DFT results

When a Zr-on-Nb substitution (Zr<sub>Nb</sub>) in Nb<sub>3</sub>S<sub>4</sub> (P6<sub>3</sub>/m) (1 in 12) is calculated with GFN1-xTB (tight binding), the density of electronic states g(E) within roughly 0.4 eV on either side of the Fermi level is 0.878 states/eV per atom.
When Cr<sub>2</sub>Ti<sub>2</sub>CN<sub>3</sub> (R-3m) is calculated with MACE-MPA-0 (machine-learned potential), the G<sub>VRH</sub> is 149.1 GPa, the VRH-averaged elastic modulus E is 373.4 GPa, the C<sub>11</sub> is 447.9 GPa, the C<sub>12</sub> is 170.4 GPa, the C<sub>13</sub> is 161.3 GPa and the C<sub>33</sub> is 386.5 GPa.
When TaLiO<sub>2</sub> (P6<sub>3</sub>/mmc) is calculated with DFT-HSE06, the calculated bandgap energy is 2.7 eV.
We ran DFT-r2SCAN on a Re-on-Co substitution (Re<sub>Co</sub>) in CoPtO<sub>2</sub> (R-3m) (1 in 7) (remark: doubtful: two programs disagree under PBEsol) and found that its substitutional energy is 2.4 eV.
We ran r2SCAN+SOC on a Nb-on-Ta substitution (Nb<sub>Ta</sub>) in RhTa<sub>2</sub>C (R-3m) (1 in 14) and found that its density of electronic states g(E) within roughly 0.4 eV on either side of the Fermi level is 0.501 states/eV per atom.
We ran PET-OMat-S (machine-learned potential) on AlB2-type tantalum diboride(11-20) surface (P6/mmm) (4.6 Å film) and found that its surface energy σ is 2.7 J/m^2.
When the (100) surface of InGa4As2Sb3 (I-4m2) (4.3 Å film) is calculated with r2SCAN+rVV10, the valence band maximum below the vacuum level is 4.8 eV.
When Mo substituting for Ta (site 2 of 3) in Ti3Ta3V2C4 (P3m1) (1 in 12) is calculated with r2SCAN+rVV10, the density of electronic states g(E) within roughly 0.4 eV on either side of the Fermi level is 0.554 states/eV per atom, the spin polarisation near the Fermi level is 23.92 %, the net μ<sub>spin</sub> per cell is 15.14 Bohr magnetons and the maximum local spin moment is 1.971 Bohr magnetons.
We ran DFT-HSE06 on a Zn-on-In substitution (Zn<sub>In</sub>) in GaIn<sub>2</sub>Mg<sub>6</sub> (P-62m) (1 in 6) (remark: doubtful) and found that its density of electronic states g(E) within roughly 0.4 eV on either side of the Fermi level is 0.270 states/eV per atom.
We ran r2SCAN+SOC on a neutral Ta-on-Hf antisite in HfTa2Nb2 (R-3m) (35-atom cell, from the pure elements) and found that its formation energy is -0.2 eV.
We ran DFT (LDA) on Bi<sub>2</sub>Ba<sub>5</sub>O<sub>2</sub>(001) surface (C2/m) (15.5 Å film) and found that its conduction band minimum below the vacuum level is 1.0 eV.
We ran DFT-r2SCAN on In<sub>5</sub>Te<sub>2</sub>Se<sub>2</sub>S (R3m) and found that its bulk modulus B<sub>0</sub> is 38 GPa.
We ran DFT-r2SCAN on Sn<sub>2</sub>Au<sub>2</sub>CuAg(010) surface (Cmme) (13.3 Å film) and found that its calculated bandgap energy is 0.0 eV.
When the (110) surface of ZrTa3Ga2 (Fmm2) (4.5 Å film) is calculated with AM05, the workfunction is 3.8 eV.
We ran r2SCAN+D3(BJ)-ATM on a Na-on-Ca substitution (Na<sub>Ca</sub>) in AuPdCa<sub>2</sub> (P4/mmm) (1 in 16) and found that its density of electronic states g(E) within roughly 0.4 eV on either side of the Fermi level is 0.399 states/eV per atom.
When F substituting for O (6-fold site) in Na4NpO5 (I4/m) (1 in 15) is calculated with DFT-HSE06 (remark: doubtful), the calculated largest gap near E<sub>F</sub> is 1.009 eV.
When a Zr-on-Ti substitution (Zr<sub>Ti</sub>) in In<sub>3</sub>PdIrTi<sub>3</sub> (P-6) (1 in 9) is calculated with DFT-PBEsol, the substitutional energy is -0.2 eV.
We ran optB88-vdW on a Cr-on-Nb substitution (Cr<sub>Nb</sub>) in AlNb<sub>2</sub>C MAX phase (1 in 16) and found that its density of electronic states g(E) within roughly 0.4 eV on either side of the Fermi level is 0.421 states/eV per atom.
We ran DFT-HSE06 on Ba<sub>2</sub>Se<sub>3</sub>(010) surface (Cmc2<sub>1</sub>) (17.6 Å film) and found that its conduction band minimum below the vacuum level is 2.3 eV.
We ran r2SCAN+rVV10 on an In-on-Bi substitution (In<sub>Bi</sub>) (next to 3 Bi and 3 Se) in BiSnSe (P3m1) (1 in 8) and found that its substitutional energy is 0.2 eV.
When Sc<sub>5</sub>GeSe<sub>3</sub>S<sub>2</sub> (Cm) is calculated with PET-OMAD-S (machine-learned potential), the heat of formation is -1.7 eV per atom.
We ran DFT-HSE06 on an Al-on-Ga substitution (Al<sub>Ga</sub>) (site 5 of 6) in Ga<sub>6</sub>InP<sub>2</sub>As<sub>5</sub> (Imm2) (1 in 12) (remark: doubtful: it includes the strain energy of another functional's geometry) and found that its substitutional energy is -0.4 eV.
We ran DFT-r2SCAN on a (110)-oriented surface of hafnium digermanide (HfGe<sub>2</sub>) (Cmcm) (14.7 Å film) and found that its density of electronic states g(E) within roughly 0.2 eV on either side of the Fermi level is 0.253 states/eV per atom.
We ran r2SCAN+D3(BJ) on the neutral O interstitial (O<sub>i</sub>) in TaZrHfS<sub>6</sub> (P312) (27-atom cell) and found that its largest host-atom relaxation distance is 0.962 Å.
When AlCu<sub>2</sub>(10-10) surface (P-3m1) (10.7 Å film) is calculated with r2SCAN+D3(BJ)-ATM (remark: doubtful: the cell's symmetry or starting geometry may have kept it from a lower structure), the surface energy σ is 2.0 J/m^2.
We ran DD-PBE0 on zirconium(II) chloride (ZrCl<sub>2</sub>) (Fmm2) and found that its calculated bandgap energy is 1.3 eV.
When a neutral Si vacancy (V<sub>Si</sub>) in MnTl<sub>2</sub>SiSe<sub>4</sub> (I-42m) (32-atom cell) is calculated with r2SCAN+rVV10 (remark: not the ground state), the net μ<sub>spin</sub> per cell is 16 Bohr magnetons and the maximum local spin moment is 4.312 Bohr magnetons.
We ran BEEF-vdW on InTlCl<sub>6</sub> (C2) (remark: doubtful) and found that its hole effective mass m<sub>h</sub>* harmonically averaged over directions is 3.112 m_0.
When the (110) surface of NiAu2 (I4/mmm) (10.0 Å film) is calculated with DFT (LDA), the workfunction is 5.6 eV.
We ran DFT-HSE06 on CoNb<sub>2</sub>Si<sub>2</sub>(100) surface (C2/m) (8.4 Å film) and found that its workfunction is 4.0 eV.
When a Bi-on-Cd substitution (Bi<sub>Cd</sub>) in wurtzite-stannite copper cadmium tin sulphide (1 in 4) is calculated with DFT-r2SCAN, the calculated largest gap near E<sub>F</sub> is 0.406 eV and the calculated ε(lowest unoccupied) − ε(highest occupied) is 0.000 eV. Measurements on undoped Cu2CdSnS4 (stannite, I-42m) find a band gap of 1.29 eV (direct).
We ran r2SCAN50 on the neutral O interstitial (O<sub>i</sub>) in Ca<sub>3</sub>STe<sub>2</sub> (P-3m1) (24-atom cell) and found that its calculated largest gap near E<sub>F</sub> is 4.023 eV and its calculated ε(lowest unoccupied) − ε(highest occupied) is 4.023 eV.